With rev-vdW-DF2, we obtain for the surface reaction Rh(CH$_{2}$CHCH$_{2}$)$_{3}$_ads → Rh(CH$_{2}$CHCH$_{2}$)$_{2}$_ads + CH$_{2}$CHCH$_{2}$_ads on Rh(111) with a H precoverage of 5.1 × 10¹⁴ atoms/cm² (1.57 nm² cell) (remark: this method missed its lab check on clean surfaces' barriers; only an estimate, as no saddle converged) a forward barrier E$_{a}$,fwd, referenced to the adsorbed reactant of 0.38 eV. Calculations on the reaction MoCp(NO)* → Mo(Cp)* + NO* on Mo(110) with rev-vdW-DF2 (remark: this method missed its lab check; only an estimate, as no saddle converged) yield a forward barrier E$_{a}$,fwd, referenced to the adsorbed reactant of 1.00 eV. Calculations on the elementary step cyclo[C(C(C)(CH$_{3}$))CHCHC(CH$_{2}$)CHCH]* -> cyclo[C(C(C)(CH$_{3}$))CHCHC(CH)CHCH]* + H* on the Ru(10$\bar{1}$1) surface with rev-vdW-DF2 (remark: this method missed its lab check) yield a forward barrier E$_{a}$,fwd, referenced to the adsorbed reactant of 0.49 eV. With optB88-vdW//rev-vdW-DF2, we obtain for the dissociation step *CH$_{3}$CH(CH$_{3}$)NCH → *CH$_{3}$CH(CH$_{3}$)N + *CH on the (110) facet of NiAl terminated by both Al and Ni (remark: the same calculation in rev-vdW-DF2 missed its lab check) a forward barrier E$_{a}$,fwd, referenced to the adsorbed reactant of 1.02 eV. With rev-vdW-DF2, we obtain for the reaction Ir(MeCp)(chd)* → Ir(chd)* + (MeCp)* on Ir(111) (chd: 1,3-cyclohexadiene) (remark: this method missed its lab check; the path may rise further; only an estimate, as no saddle converged) a forward barrier E$_{a}$,fwd, referenced to the adsorbed reactant of 0.32 eV and an energy of the activated complex relative to the reactant in the gas phase of -0.86 eV. With r²SCAN+rVV10//rev-vdW-DF2, we obtain for PH$_{2}$(ads) → PH(ads) + H(ads) on Si-terminated tetragonal MoSi$_{2}$(112) (remark: the same calculation in rev-vdW-DF2 missed its lab check) a forward barrier E$_{a}$,fwd, referenced to the adsorbed reactant of 0.57 eV. Calculations on the reaction Al(N(CH3)2)Cl* → AlCl* + N(CH3)2* on Al-terminated θ-CuAl2(001) with rev-vdW-DF2 (remark: this method missed its lab check; the surface itself rearranges) yield a forward barrier E$_{a}$,fwd, referenced to the adsorbed reactant of 1.06 eV.